Simulation summary

r2SCAN ΔSCF on r2SCAN+rVV10 geometries predicts that a W atom (bonded to 6 F, and to 2 O of the surface) of intact adsorbed WF6 on hydroxylated monoclinic ZrO2(-111) surface (4.5 bridging OH/nm²) (surface coverage 0.75 nm⁻²) (remark: not checked against measurements; a bond of the surface opens; less sure, as electrons probably drifted into a level that the hole pulls down; less sure for a transition metal in a compound) has a W 4f7/2 BE shift from W with 6 bonded F neighbors in WF6 vapor of -3.86 eV and a screening term in ΔEB(W 4f7/2) relative to W bound to 6 F in WF6(g) of -2.25 eV.
RPBE ΔSCF on r2SCAN+rVV10 geometries gives a W atom (in Cl3W; bonded to 3 Cl, and to 6 Al of the surface) of the adsorbed product of the step WCl4* → WCl3* + Cl* (earlier: WCl5 dissociates at its bond to Cl) on pristine Al(111) (surface coverage 0.91 nm⁻²) (remark: not checked against measurements; the product may have lower forms; less sure for a transition metal in a compound) a work-function-corrected W 4f7/2 binding energy shift vs. W with 6 bonded F neighbours in WF6 vapour (Φ of the adsorbate-free surface added) of -10.43 eV.
HSE06 ΔSCF on r2SCAN+rVV10 geometries gives a W atom (bonded to 2 O and 2 Cl, and to O of the surface) of intact adsorbed WO2Cl2 on low-cristobalite SiO2 (101) facet terminated by single silanols at 4.9/nm² (surface coverage 0.61 nm⁻²) (remark: not checked against measurements; less sure for a transition metal in a compound) a W 4f7/2 core-level shift relative to W bonded to 2 O and 2 Cl in gas-phase WO2Cl2 of -0.65 eV.